Calculated properties

1. monoclinic HfO<sub>2</sub>, vacant O site, net charge 0, at the O lattice position having 4 Hf atoms 2.14 to 2.25 Å away: r2SCAN (remark: such values missed their lab check) initial-state O 1s core-level binding energy shift relative to the pristine crystal for an atom 3.3 Å from the defect center -0.01 eV, mean O 1s BE shift vs. defect-free bulk in the initial-state approximation (2 atoms 3.6 Å from the defect centre, lower-valued of 2 groups at this distance) -0.04 eV, initial-state O 1s core-level binding energy shift relative to the pristine crystal for an atom 3.6 Å from the defect center (higher value of 2 inequivalent site types at that distance) 0.02 eV